amorphous In-Ga-Zn oxide (In:Ga:Zn = 1:4:1), O atom (bonded to 2 In, 1 Ga and 1 Zn; 3.63 Å from the defect) at an O vacancy (charge +2; the missing O was bonded to 2 In and 1 Ga; nearest metals Ga at 2.2 Å, In at 2.5 Å, In at 2.6 Å, Ga at 3.1 Å and In at 3.4 Å)
functional: r²SCAN
remark: not checked against measurements; a learned potential made the glass; without the cell's charged background, about 0.2 eV higher per unit of positive charge; with the core hole its sign may differ
initial-state O 1s core-level shift (CLS) from the mean O binding energy in the defect-free film: 0.32 eV
initial-state oxygen 1s core-electron binding energy minus that of the same atom without the defect: 0.09 eV

InGaZnO₄ in a low-density amorphous state at 5.24 g/cm³, O atom (bonded to 2 Ga and 1 Zn; 3.61 Å from the defect) at an O vacancy (charge 0; the missing O was bonded to 1 In and 2 Zn; nearest metals In at 1.7 Å, Zn at 1.7 Å, Zn at 2.9 Å, Ga at 3.1 Å and Ga at 3.3 Å)
functional: r²SCAN
remark: not checked against measurements; a learned potential made the glass; with the core hole its sign may differ
initial-state O 1s core-level shift (CLS) from the mean O binding energy in the defect-free film: 1.01 eV
initial-state oxygen 1s core-electron binding energy minus that of the same atom without the defect: 0.57 eV

amorphous indium gallium zinc oxide with an atomic ratio of In:Ga:Zn = 3:1:2, O atom (bonded to 1 In, 2 Ga and 1 Zn; 2.67 Å from the defect) at an O vacancy holding two H (charge 0; as two H on metals; the missing O was bonded to 2 In and 1 Ga; nearest metals In at 1.8 Å, Ga at 2.1 Å, In at 2.4 Å, Ga at 3.1 Å and Zn at 3.4 Å)
functional: r²SCAN
remark: not checked against measurements; a learned potential made the glass; includes a lasting rearrangement of the glass; with the core hole its sign may differ
initial-state O 1s core-level shift (CLS) from the mean O binding energy in the defect-free film: -0.25 eV
initial-state oxygen 1s core-electron binding energy minus that of the same atom without the defect: 0.01 eV

amorphous oxide of In and Ga in the atomic ratio 3:1, O atom (bonded to 2 In and 1 Ga; 3.73 Å from the defect) at an O vacancy (charge +2; the missing O was bonded to 1 In and 2 Ga; nearest metals Ga at 2.0 Å, Ga at 2.1 Å, In at 2.2 Å, Ga at 3.2 Å and In at 3.2 Å)
functional: r²SCAN
remark: not checked against measurements; a learned potential made the glass; without the cell's charged background, about 0.2 eV higher per unit of positive charge; with the core hole its sign may differ
initial-state O 1s core-level shift (CLS) from the mean O binding energy in the defect-free film: 0.01 eV
initial-state oxygen 1s core-electron binding energy minus that of the same atom without the defect: -0.08 eV

amorphous Ga-Zn oxide (Ga:Zn = 5:1), O atom (bonded to 1 Ga and 3 Zn; 2.85 Å from the defect) at an O vacancy holding two H (charge 0; as two H on metals; the missing O was bonded to 2 Ga and 2 Zn; nearest metals Zn at 1.8 Å, Ga at 2.0 Å, Ga at 2.1 Å, Zn at 2.3 Å and Ga at 3.3 Å)
functional: r²SCAN
remark: not checked against measurements; a learned potential made the glass; with the core hole its sign may differ
initial-state O 1s core-level shift (CLS) from the mean O binding energy in the defect-free film: -0.34 eV
initial-state oxygen 1s core-electron binding energy minus that of the same atom without the defect: 0.11 eV

amorphous indium gallium zinc oxide with an atomic ratio of In:Ga:Zn = 4:1:1, O atom (neighbours In at 2.10 Å (which has 5 O), In at 2.17 Å (6 O), In at 2.18 Å (4 O), In at 2.42 Å (6 O); 2.59 Å from the defect) at interstitial H (charge -1; as H on metal; nearest metals In at 1.9 Å, In at 2.0 Å, Ga at 2.8 Å, In at 3.0 Å and In at 3.1 Å)
functional: r²SCAN
remark: not checked against measurements; a learned potential made the glass; usually not the lowest form at this charge; without the cell's charged background, about 0.2 eV higher per unit of positive charge; with the core hole its sign may differ
initial-state O 1s core-level shift (CLS) from the mean O binding energy in the defect-free film: -0.33 eV
initial-state oxygen 1s core-electron binding energy minus that of the same atom without the defect: -0.46 eV

amorphous indium gallium zinc oxide with an atomic ratio of In:Ga:Zn = 1:3:6, O atom (bonded to 2 Ga and 1 Zn; 2.89 Å from the defect) at an O vacancy holding one H (charge +1; as H on metal; the missing O was bonded to 2 Ga and 1 Zn; nearest metals Ga at 1.8 Å, Zn at 2.3 Å, Ga at 2.3 Å, Zn at 3.1 Å and Ga at 3.1 Å)
functional: r²SCAN
remark: not checked against measurements; a learned potential made the glass; without the cell's charged background, about 0.2 eV higher per unit of positive charge; with the core hole its sign may differ
initial-state O 1s core-level shift (CLS) from the mean O binding energy in the defect-free film: 0.14 eV
initial-state oxygen 1s core-electron binding energy minus that of the same atom without the defect: 0.10 eV

amorphous indium gallium zinc oxide with an atomic ratio of In:Ga:Zn = 4:2:3, O atom (bonded to 1 Ga and 2 Zn; 2.65 Å from the defect) at interstitial H (charge +1; as a hydroxyl; nearest metals Zn at 2.4 Å, Zn at 2.5 Å, Ga at 2.6 Å, In at 2.7 Å and In at 2.8 Å)
functional: r²SCAN
remark: not checked against measurements; a learned potential made the glass; without the cell's charged background, about 0.2 eV higher per unit of positive charge; with the core hole its sign may differ
initial-state O 1s core-level shift (CLS) from the mean O binding energy in the defect-free film: -0.05 eV
initial-state oxygen 1s core-electron binding energy minus that of the same atom without the defect: 0.04 eV

amorphous indium gallium zinc oxide with an atomic ratio of In:Ga:Zn = 2:2:1, O atom (bonded to 1 In, 1 Ga and 1 Zn; 3.15 Å from the defect) at interstitial H (charge -1; as a hydroxyl; nearest metals Ga at 2.3 Å, In at 2.5 Å, In at 2.7 Å, In at 2.9 Å and Zn at 3.2 Å)
functional: r²SCAN
remark: not checked against measurements; a learned potential made the glass; metals trap two of the electrons, and in HSE06 such forms are almost never as stable as charge +1; without the cell's charged background, about 0.2 eV higher per unit of positive charge; with the core hole its sign may differ
initial-state O 1s core-level shift (CLS) from the mean O binding energy in the defect-free film: -0.05 eV
initial-state oxygen 1s core-electron binding energy minus that of the same atom without the defect: -0.37 eV

amorphous indium gallium zinc oxide with an atomic ratio of In:Ga:Zn = 1:1:4, O atom (bonded to 1 In and 3 Zn; 3.53 Å from the defect) at interstitial H (charge -1; as H on metal; nearest metals Zn at 1.7 Å, In at 2.0 Å, Zn at 2.4 Å, Zn at 3.1 Å and Ga at 3.3 Å)
functional: r²SCAN
remark: not checked against measurements; a learned potential made the glass; usually not the lowest form at this charge; without the cell's charged background, about 0.2 eV higher per unit of positive charge; with the core hole its sign may differ
initial-state O 1s core-level shift (CLS) from the mean O binding energy in the defect-free film: -0.26 eV
initial-state oxygen 1s core-electron binding energy minus that of the same atom without the defect: 0.04 eV

amorphous indium gallium zinc oxide with an atomic ratio of In:Ga:Zn = 2:1:2, O atom (bonded to 1 In, 1 Ga and 1 Zn; 1.65 Å from the defect) at interstitial H (charge -1; as a hydroxyl; nearest metals Ga at 2.4 Å, Zn at 2.4 Å, Zn at 2.6 Å, Zn at 2.7 Å and Zn at 2.9 Å)
functional: r²SCAN
remark: not checked against measurements; a learned potential made the glass; metals trap two of the electrons, and in HSE06 such forms are almost never as stable as charge +1; includes a lasting rearrangement of the glass; without the cell's charged background, about 0.2 eV higher per unit of positive charge; with the core hole its sign may differ
initial-state O 1s core-level shift (CLS) from the mean O binding energy in the defect-free film: -0.24 eV
initial-state oxygen 1s core-electron binding energy minus that of the same atom without the defect: 0.19 eV

amorphous In-Zn oxide (In:Zn = 1:1), O atom (neighbours Zn at 2.01 Å (which has 4 O), In at 2.07 Å (4 O), In at 2.20 Å (6 O); 2.69 Å from the defect) at an O vacancy (charge +2; the missing O was bonded to 2 In and 2 Zn; nearest metals Zn at 2.1 Å, In at 2.3 Å, In at 2.5 Å, Zn at 3.0 Å and Zn at 3.1 Å)
functional: r²SCAN
remark: not checked against measurements; a learned potential made the glass; without the cell's charged background, about 0.2 eV higher per unit of positive charge; with the core hole its sign may differ
initial-state O 1s core-level shift (CLS) from the mean O binding energy in the defect-free film: 0.39 eV
initial-state oxygen 1s core-electron binding energy minus that of the same atom without the defect: 0.43 eV